Within r²SCAN+SOC, a Be_Ir center in D019 MoIr3 (1 in 18) (remark: doubtful: it includes the strain energy of another functional's geometry) is found to have a ΔE_sub of 0.54 eV.

Within LDA, an Y_Sc center in ScCuZnAl (space group F-43m) (1 in 8) (remark: doubtful: it includes the strain energy of another functional's geometry) is found to have a ΔE_sub of 0.30 eV.